r2SCAN+rVV10 + spin-orbit coupling gives Sn-substitutional Zn in freestanding ML 1T-SnS2 (remark: the same atoms are lower as another defect; one charge is never the lowest in HSE06 (negative U); such values missed their lab check) a donor level (+/0) above Ev of -0.02 eV, a donor level (+/0) below Ec of 1.97 eV and a (+1/0) charge transition level relative to the vacuum level of -7.13 eV.
r2SCAN+rVV10 with HSE06 band edges predicts that a bismuth atom occupying a molybdenum lattice site (Bi_{Mo}) in 2H-MoS2 (remark: spin-orbit coupling matters here, and is left out; a charge may not be stable; this method missed its lab check) has a double acceptor level (-/2-) above Ev of 1.18 eV, a double acceptor level (-/2-) below Ec of 0.30 eV, a triple acceptor level (2-/3-) above Ev of 1.45 eV and a triple acceptor level (2-/3-) below Ec of 0.03 eV.
HSE06 gives interstitial tantalum (Ta_{i}) in hexagonal La2O3 (remark: a lower state may be missing; spin-orbit coupling matters here, and is left out; less sure for a partly filled d or f shell; r2SCAN misplaces the host's 4f levels; the host's gap may be too narrow; this method missed its lab check) a triple donor level (3+/2+) above Ev of 3.69 eV, a triple donor level (3+/2+) below Ec of 1.59 eV, a double donor level (2+/+) above Ev of 3.93 eV and a double donor level (2+/+) below Ec of 1.34 eV.
HSE06 gives a native germanium interstitial (Ge_{i}) in Ge (ground-state structure at each charge state q) a transition level (2+/0) above Ev of 0.30 eV, a pressure coefficient of the energy separation from the VBM up to the (+2/0) level of -3 meV/GPa and a rate of change with pressure of EC − ET for the (+2/0) level of 54 meV/GPa.